Q: What does r2SCAN+rVV10 give for ordered GeS0.5Te0.5 (space group #160) (under 2 GPa)?
A: The volumetric strain is -4.680 %.